K2Ag4S3 (space group #12), point defect Va_{K}, site 4i at 0.17 0 0.34, in the growth that favours it most by r²SCAN with HSE06 band edges => formation energy with Fermi level at valence band top (charge 0) 1.00 eV, formation energy with Fermi level at valence band top (charge -1) 1.03 eV
Na2PbI4 (space group Cmmm), I vacancy, site 4g at 0.24 0 0, in the growth that favours it most by r²SCAN+rVV10 with HSE06 band edges (remark: further charges may be stable) => formation energy with Fermi level at valence band top (charge +1) -0.62 eV, formation energy with Fermi level at valence band top (charge 0) 1.52 eV, formation energy with Fermi level at valence band top (charge -1) 4.01 eV
Ba2LaBiO6 (space group C2/m), interstitial H, in the growth that favours it most by r²SCAN with HSE06 band edges (remark: further charges may be stable) => formation energy with Fermi level at valence band top (charge +1) -1.49 eV, formation energy with Fermi level at valence band top (charge -1) 4.21 eV
SrY2Si3O10 (space group #2), point defect H_{i}, in the growth that favours it most by r²SCAN with HSE06 band edges => formation energy with Fermi level at valence band top (charge +1) -2.32 eV, formation energy with Fermi level at valence band top (charge -1) 6.58 eV
RbYS2 (space group R-3m), Mg on Y's site, in the growth that favours it most by r²SCAN+rVV10 with HSE06 band edges => formation energy with Fermi level at valence band top (charge +1) 1.03 eV, formation energy with Fermi level at valence band top (charge 0) 1.38 eV, formation energy with Fermi level at valence band top (charge -1) 2.05 eV
PtS2 (space group #166), point defect Br_{S}, in the growth that favours it most by r²SCAN+rVV10 with HSE06 band edges => formation energy with Fermi level at valence band top (charge +1) 0.68 eV, formation energy with Fermi level at valence band top (charge 0) 1.84 eV, formation energy with Fermi level at valence band top (charge -1) 3.52 eV, formation energy with Fermi level at valence band top (charge -2) 5.55 eV, formation energy with Fermi level at valence band top (charge -3) 7.90 eV
Cd3ZnSe4 (space group #215), point defect Li_{Cd}, in the growth that favours it most by r²SCAN+rVV10 with HSE06 band edges (remark: further charges may be stable) => formation energy with Fermi level at valence band top (charge +1) 1.38 eV, formation energy with Fermi level at valence band top (charge 0) 1.03 eV, formation energy with Fermi level at valence band top (charge -1) 1.16 eV
spinel Y2MgS4 (space group Fd-3m), F on S's site, in the growth that favours it most by r²SCAN with HSE06 band edges (remark: further charges may be stable) => formation energy with Fermi level at valence band top (charge +1) -1.63 eV, formation energy with Fermi level at valence band top (charge 0) 1.10 eV